Simulation summary

β-Si3N4(0001) with mixed OH/NH termination (6.0 and 6.0 groups per nm², respectively), reaction O-H* + Mo(NtBu)2(NMe2)2 → O-Mo(NtBu)(NHtBu)(NMe2)2* (Mo(NtBu)2(NMe2)2 = bis(tert-butylimido)bis(dimethylamido)molybdenum), 1.50 nm² cell, gas at 10 Pa; transition-state theory on rev-vdW-DF2//r2SCAN+rVV10 (remark: this method missed its lab check on sticking probabilities; a lower path may exist; the slab has a lower form; with estimated vibrations); log10 of the rate constant of the reaction from the adsorbed state in s⁻¹ (250 °C): 6.2
a-SiO2 (4.1 OH/nm²), reaction Ru(dmbd)(CO)3 → Ru(dmbd)(CO)2* + CO (Ru(dmbd)(CO)3 = tricarbonyl(2,3-dimethylbutadiene)ruthenium) at a full inhibitor layer of (dimethylamino)trimethylsilane (bound by SiMe3(NMe2) + H* → SiC3H9* + C2H7N; 2.8 per nm²), less one molecule per cell,, 1.45 nm² cell, gas at 10 Pa; transition-state theory on optB88-vdW//r2SCAN+rVV10 (remark: not checked against measurements; from a constrained structure, not a true saddle; one patch of a glass that a learned potential made; the constraint may raise the top; the slab has a lower form; the true top may be higher; with estimated vibrations); log10 of the rate constant of the reaction from the adsorbed state in s⁻¹ (250 °C): -16.4
bare Cu(111) slab, reaction [C2H5S]* + Hf(NMe2)4 → NMe2* + [C2H5S]Hf(NMe2)3 (Hf(NMe2)4 = tetrakis(dimethylamido)hafnium) at a full inhibitor layer of ethanethiol (bound by EtSH → C2H5S* + ½ H2; 6.1 per nm²), less one molecule per cell,, 1.48 nm² cell, gas at 10 Pa; transition-state theory on optB88-vdW//r2SCAN+rVV10 (remark: not checked against measurements; from a constrained structure, not a true saddle; with estimated vibrations); log10 of the rate constant of the reaction from the adsorbed state in s⁻¹ (250 °C): -10.4
Cu2O(100) with 5.6 bridging OH per nm² (a model of copper's native oxide), reaction O-[C4H12NSi]* + Ru(EtCp)2 → O-Ru(EtCp)* + [C4H12NSi]EtCp (Ru(EtCp)2 = bis(ethylcyclopentadienyl)ruthenium) at a full inhibitor layer of bis(dimethylamino)dimethylsilane (bound by SiMe2(NMe2)2 + H* → SiC4H12N* + C2H7N; 1.4 per nm²), 1.43 nm² cell, gas at 10 Pa; transition-state theory on HSE06-D3(BJ)//r2SCAN+rVV10 (remark: not checked against measurements; from a constrained structure, not a true saddle; with estimated vibrations); log10 of the rate constant of the reaction from the adsorbed state in s⁻¹ (250 °C): -33.5
monoclinic ZrO2(-111), hydroxylated (4.5 bridging OH per nm²), reaction O-[C3H9Si]* + MoO2Cl2 → O-MoO2Cl* + [C3H9Si]Cl at a full inhibitor layer of (dimethylamino)trimethylsilane (bound by SiMe3(NMe2) + H* → SiC3H9* + C2H7N; 3.0 per nm²), less one molecule per cell,, 1.33 nm² cell, gas at 10 Pa; transition-state theory on ωB97M-V//r2SCAN+rVV10 (remark: not checked against measurements; with estimated vibrations); log10 of the rate constant of the reaction from the adsorbed state in s⁻¹ (400 °C): 2.7
bare Mo(110), reaction Mo(NtBu)2(NMe2)2 → Mo(NtBu)(NMe2)2* + NtBu* (Mo(NtBu)2(NMe2)2 = bis(tert-butylimido)bis(dimethylamido)molybdenum) at a full inhibitor layer of 3-hexyne (bound by hexyne → C6H9* + ½ H2; 3.3 per nm²), 1.54 nm² cell, gas at 10 Pa; transition-state theory on rev-vdW-DF2//r2SCAN+rVV10 (remark: not checked against measurements; from a constrained structure, not a true saddle; its electronic state is in doubt; with estimated vibrations); log10 of the rate constant of the reaction from the adsorbed state in s⁻¹ (250 °C): -50.9
amorphous Al2O3 with 7.2 OH per nm², reaction O-H* + Ru(tmm)(CO)3 → O-Ru(CO)3(tmm·H)* (Ru(tmm)(CO)3 = tricarbonyl(trimethylenemethane)ruthenium) at a full inhibitor layer of butylphosphonic acid (bound by BuPO3H2 + OH* → PC4H10O3* + H2O; 5.4 per nm²), less one molecule per cell,, 1.11 nm² cell, gas at 10 Pa; transition-state theory on rev-vdW-DF2//r2SCAN+rVV10 (remark: not checked against measurements; from a constrained structure, not a true saddle; one patch of a glass that a learned potential made; the reference layer relaxed to a lower form; the slab has a lower form; with estimated vibrations); log10 of the rate constant of the reaction from the adsorbed state in s⁻¹ (250 °C): -61.1
bare Ru(0001) slab, reaction Ru(cymene)(chd) → Ru(cymene)* + chd* (Ru(cymene)(chd) = (1,3-cyclohexadiene)(p-cymene)ruthenium) at a full inhibitor layer of acetic acid (bound by AcOH → C2H3O2* + ½ H2; 7.6 per nm²), 1.57 nm² cell, gas at 10 Pa; transition-state theory on optB88-vdW//r2SCAN+rVV10 (remark: not checked against measurements; a surface atom is drawn up, over an unknown barrier; from a constrained structure, not a true saddle; the inhibitors move aside, over an unknown barrier; with estimated vibrations); log10 of the rate constant of the reaction from the adsorbed state in s⁻¹ (250 °C): -50.9
H-terminated Si(100)-(2×1), one H per surface dimer atom, reaction HfCp2Cl2 → Hf(C5H5)2Cl* + Cl* (opening one of the surface's Si-Si bonds; HfCp2Cl2 = dichlorobis(cyclopentadienyl)hafnium), 1.18 nm² cell, gas at 10 Pa; transition-state theory on HSE06-D3(BJ)//r2SCAN+rVV10 (remark: r2SCAN+rVV10 missed its lab check on sticking probabilities; a lower path may exist; the saddle may be that of another motion; with estimated vibrations); log10 of the rate constant of the reaction from the adsorbed state in s⁻¹ (250 °C): -8.5
a-HfO2 (6.7 OH/nm²), reaction HfCl4 → HfCl3* + Cl* at a full inhibitor layer of 2,2,6,6-tetramethyl-3,5-heptanedione (enol) (bound by Hthd + OH* → C11H19O2* + H2O; 1.7 per nm²), 1.19 nm² cell, gas at 10 Pa; transition-state theory on HSE06-D3(BJ)//r2SCAN+rVV10 (remark: not checked against measurements; from a constrained structure, not a true saddle; one patch of a glass that a learned potential made; the top may be a constrained point on the way into the layer; with estimated vibrations); log10 of the rate constant of the reaction from the adsorbed state in s⁻¹ (250 °C): -0.5
bare W(110) slab, reaction HfI4 → HfI4* (between the inhibitors) at a full inhibitor layer of pyridine (bound by pyridine → C5H4N* + ½ H2; 4.7 per nm²), less one molecule per cell,, 1.48 nm² cell, gas at 10 Pa; transition-state theory on optB88-vdW//r2SCAN+rVV10 (remark: not checked against measurements; from a constrained structure, not a true saddle; the inhibitors move aside, over an unknown barrier; the top may be a constrained point on the way into the layer; with estimated vibrations); log10 of the rate constant of the reaction from the adsorbed state in s⁻¹ (250 °C): 9.4
a-WO3 surface (4.1 OH nm⁻²) representing the native oxide of tungsten, reaction O-H* + MoCl5 → O-MoCl4* + HCl at a full inhibitor layer of butanethiol (bound by BuSH + OH* → C4H9S* + H2O; 4.1 per nm²), less one molecule per cell,, 1.46 nm² cell, gas at 10 Pa; transition-state theory on rev-vdW-DF2//r2SCAN+rVV10 (remark: not checked against measurements; from a constrained structure, not a true saddle; one patch of a glass that a learned potential made; the constraint may raise the top; the true top may be higher; with estimated vibrations); log10 of the rate constant of the reaction from the adsorbed state in s⁻¹ (400 °C): -0.9
bare TiN(100), reaction [C2H5O]* + Mo(NtBu)2(NMe2)2 → NMe2* + [C2H5O]Mo(NtBu)2(NMe2) (Mo(NtBu)2(NMe2)2 = bis(tert-butylimido)bis(dimethylamido)molybdenum) at a full inhibitor layer of ethanol (bound by EtOH → C2H5O* + ½ H2; 6.7 per nm²), 1.78 nm² cell, gas at 10 Pa; transition-state theory on rev-vdW-DF2//r2SCAN+rVV10 (remark: not checked against measurements; from a constrained structure, not a true saddle; with estimated vibrations); log10 of the rate constant of the reaction from the adsorbed state in s⁻¹ (250 °C): -40.5
amorphous Si2N2O with 1.7 NH2, 3.4 OH and 3.4 NH per nm², reaction N-H* + Hf(NMe2)4 → N-Hf(NMe2)3* + HNMe2 (Hf(NMe2)4 = tetrakis(dimethylamido)hafnium), 1.18 nm² cell, gas at 10 Pa; transition-state theory on rev-vdW-DF2//r2SCAN+rVV10 (remark: this method missed its lab check on sticking probabilities; crowded by its periodic images; its edge-sharing tetrahedra may be unusually reactive; one patch of a glass that a learned potential made; the adsorbed molecule has a nearly broken bond; the saddle may be that of another motion; the slab has a lower form; with estimated vibrations); log10 of the rate constant of the reaction from the adsorbed state in s⁻¹ (250 °C): 7.8
amorphous MoO3 with 4.1 OH per nm² (a model of molybdenum's native oxide), carrying the product of O-H* + MoO2Cl2 → O-MoO2Cl* + HCl, reaction MoO2Cl* + H2 → (MoO2Cl·H2)* (with its H-H bond parted), 1.46 nm² cell, gas at 10 Pa; transition-state theory on optB88-vdW//r2SCAN+rVV10 (remark: not checked against measurements; a structure isn't fully relaxed; one patch of a glass that a learned potential made; the path was followed in a higher electronic state; the precursor's own reaction is doubtful; with estimated vibrations); log10 of the rate constant of the reaction from the adsorbed state in s⁻¹ (250 °C): -6.9
a-TiO2 (4.1 OH/nm²), reaction O-H* + MoO2Cl2 → O-MoOCl2(OH)*, 1.46 nm² cell, gas at 10 Pa; transition-state theory on optB88-vdW//r2SCAN+rVV10 (remark: r2SCAN+rVV10 missed its lab check on sticking probabilities; a lower path may exist; one patch of a glass that a learned potential made; with estimated vibrations); log10 of the rate constant of the reaction from the adsorbed state in s⁻¹ (250 °C): 2.2
amorphous InGaZnO4 with 6.9 OH per nm², reaction O-H* + HfCl4 → O-HfCl3* + HCl at a full inhibitor layer of (dimethylamino)trimethylsilane (bound by SiMe3(NMe2) + H* → SiC3H9* + C2H7N; 3.4 per nm²), less one molecule per cell,, 1.16 nm² cell, gas at 10 Pa; transition-state theory on ωB97M-V//r2SCAN+rVV10 (remark: not checked against measurements; from a constrained structure, not a true saddle; one patch of a glass that a learned potential made; the rate leaves out the wait in a deeper state, so may be far too fast; the slab has a lower form; the top may be a constrained point on the way into the layer; with estimated vibrations); log10 of the rate constant of the reaction from the adsorbed state in s⁻¹ (250 °C): 9.7